Crystal  System  Functional  Remark  Result
an adlayer of IrCp on Ir(211)  1.82 nm² cell  r2SCAN+rVV10//rev-vdW-DF2  not checked against measurements  E_form per adsorbate (mean, 0.5 nm⁻², reference states Ir(s), CH4(g), H2(g)) 4.14 eV; E_form per adsorbate (mean, 1.1 nm⁻², reference states Ir(s), CH4(g), H2(g)) 4.18 eV; E_form per adsorbate (mean, 1.6 nm⁻², reference states Ir(s), CH4(g), H2(g)) 4.27 eV; E_form per adsorbate (mean, 2.2 nm⁻², reference states Ir(s), CH4(g), H2(g)) 4.31 eV; E_form per adsorbate (mean, 2.7 nm⁻², reference states Ir(s), CH4(g), H2(g)) 4.51 eV; E_form per adsorbate (mean, 3.3 nm⁻², reference states Ir(s), CH4(g), H2(g)) 4.72 eV
gaseous NI3  name: nitrogen triiodide  ωB97M-V//ωB97X-D3(BJ)  -  I 5p weight in the excess-electron MO of the relaxed anion 65 %; N 2p weight in the excess-electron MO of the relaxed anion 20 %; N 2s weight in the excess-electron MO of the relaxed anion 11 %; r.m.s. radius of the attached electron's orbital in the geometry-optimised anion 2.5 angstrom
Ru(0001) (clean surface)  reaction Ru(EtCp)2 → C14H17Ru* + H* (by C-H scission; Ru(EtCp)2 = bis(ethylcyclopentadienyl)ruthenium) at a full inhibitor layer of ethanol (bound by EtOH → C2H5O* + ½ H2; 5.7 per nm²), 1.57 nm² cell, gas at 10 Pa  transition-state theory on optB88-vdW//r2SCAN+rVV10  not checked against measurements; assumes that the H is carried off; the inhibitors move aside, over an unknown barrier; with estimated vibrations  log10 of net reaction events per site per second at 150 °C, disregarding competing reactions -8.6; log10 of net reaction events per site per second at 250 °C, disregarding competing reactions -7.2; log10 of net reaction events per site per second at 350 °C, disregarding competing reactions -6.3
bond-breaking step that turns adsorbed CH3Cl into adsorbed CH3 plus chlorine adatom on Al/Ni-terminated NiAl(110)  -  RPBE//rev-vdW-DF2  not checked against measurements  reaction energy at infinite separation of the adsorbed species -0.36 eV
amorphous-phase In2O3  O atom (bonded to 4 In at 2.13 to 2.30 Å), defect-free, quenched sample 2  r2SCAN with semicore states  such values missed their lab check; a learned potential made the glass  C_Q(¹⁷O) 2.30 MHz
surface reaction Co(CH3N(CH3)CH2CHN(CH3)CH3)Cl2(ads) → CoCl2(ads) + CH3N(CH3)CH2CHN(CH3)CH3(ads) on CoAl(110) with mixed Al/Co termination  -  RPBE//rev-vdW-DF2  this method puts whole depositions too far uphill  reaction energy at infinite separation of the adsorbed species 0.08 eV
wurtzite GaN  vacancy-aluminum pair (V(Ga)–Al(Ga)), charge -1, spin 1, about C1 symmetry, nucleus: Ga with 4 N at 1.93 to 1.98 Å, 1.93 Å from the atom with the most spin  r2SCAN on HSE06 geometries  -  nuclear quadrupole coupling constant (NQCC) of gallium-69 16.4 MHz; local spin population from Voronoi analysis -0.007 electrons
diamond cubic Si  hydrogen-silver pair (H(i)–Ag(Si)), charge -1, spin 1/2, about Cs symmetry  PBEsol on HSE06 geometries  not fully relaxed  summed spin population Σρ(Ag) 0.13 electrons; summed spin population Σρ(H) 0.02 electrons; summed spin population Σρ(Si) 0.85 electrons
single gas-phase pair of neutral Ba and Os atoms  lowest electronic state found, relative to the separate atoms  scalar-relativistic ωB97M-V  not checked against measurements  interaction energy ΔE_int at 0.9 Å 521.4 eV; interaction energy ΔE_int at 1 Å 326.4 eV; interaction energy ΔE_int at 1.1 Å 204.5 eV
bare Cu(111)  full inhibitor layer of butyl(dimethylamino)dimethylsilane (bound by SiMe2(nBu)(NMe2) → SiC8H20N* + ½ H2), 1.48 nm² cell, 1.3 molecules per nm²  r2SCAN+rVV10  -  Φ 3.42 eV
BaTiO3 perovskite  (001) film at +2% biaxial strain, space group Amm2  DFT-LDA  not checked against measurements  ΔE_strain relative to the unstrained structure 25.6 meV per formula unit; average in-plane stress (tensile positive) 3.4 GPa
zinc-blende Ge0.5Si0.5  indium atom occupying a silicon lattice site (In(Si)), ordered model, charge -1, no free-carrier scattering  PBEsol (partly with r2SCAN force constants) + T-matrix and Boltzmann transport  the same calculation in r2SCAN missed its lab check on dopants that give free carriers; the real, disordered material conducts heat much less well  defect density threshold for 10% suppression of κph at T = 300 K 1.3e+18 cm⁻³; defect density threshold for 50% suppression of κph at T = 300 K 5.1e+19 cm⁻³
near-interfacial V_O in an amorphous Al2O3/InGa3Zn2O8 bilayer, both layers amorphous  5.0 Å into the amorphous InGa3Zn2O8 from interface 1, at a site bonded to 2 Ga + 2 Zn  HSE06 hybrid DFT  one site in one model; one charge is only metastable; the glass itself may hold the carrier; includes a wider rearrangement of the stack; not converged with the cell's size; a lower structure may be missing; this method missed its lab check; includes rebonding  E − EV of amorphous InGa3Zn2O8 for the vertical +1 → +2 transition 0.60 eV; relaxation energy after the vertical transition from charge +1 to +2 2.42 eV; mass-weighted atomic displacement on charge capture or emission, ΔQ (+2/+1) 11.9 amu^½ Å
rutile-type TiO2 with 2 substitutional Y on the Ti sublattice and 1 vacancy on the O sublattice per 8-formula-unit cell  lowest arrangement found, (001) film at -2% biaxial strain, space group Imm2  DFT (PBEsol)  not checked against measurements  min. optical phonon freq. at Γ (23 atoms/cell, no NAC) 22 1/cm; highest Γ-point optical phonon frequency (23-atom cell, without LO-TO splitting) 838 1/cm
dissociation of adsorbed Ti(CH3)Cl2 into adsorbed TiCl2 and CH3 on the Si-terminated C54 TiSi2(111) surface  -  harmonic transition-state theory on r2SCAN+rVV10//rev-vdW-DF2  the same calculation in rev-vdW-DF2 missed its lab check on barriers  log₁₀(k_−1/s⁻¹), reverse step, per site with θ = 1 for each reacting adsorbate, T = 300 °C 7.7
amorphous SiO2 film surface with an areal OH density of 4.1/nm²  bis(cyclopentadienyl)dimethylhafnium adsorbed on a full inhibitor layer of bis(dimethylamino)dimethylsilane (bound by SiMe2(NMe2)2 + H* → SiC4H12N* + C2H7N; 2.1 per nm²), 1.45 nm² cell, gas at 10 Pa  transition-state theory on r2SCAN+rVV10  not checked against measurements; one patch of a glass that a learned potential made; the slab has a lower form; with estimated vibrations  log10 θeq of the intact molecule at 250 °C, neglecting reactions -6.7